## tetragonal BaCu2S2
a search for surface states (r²SCAN+rVV10) results
remark: may differ on a face or cut of like energy
calculated in-gap extent of unoccupied surface states below the bulk CBM: 0.00 eV
calculated extent of occupied surface states into the band gap: 0.39 eV
calculated energy range of the band gap covered by surface states: 0.39 eV

## As1 O3 Sc1 (space group R3c)
r2SCAN results
density: 4.47 g/cc
E_compound − E_competing phases: 251 meV/atom
cohesive energy E_c: 5.39 eV/atom

## Sc2SnP (space group R-3m)
r2SCAN results
bulk modulus K: 81 GPa

## Br4 In1 Na1 (space group P212121)
r²SCAN+rVV10 results
density: 4.04 g/cc
E_compound − E_competing phases: 35 meV/atom
cohesive energy E_c: 2.85 eV/atom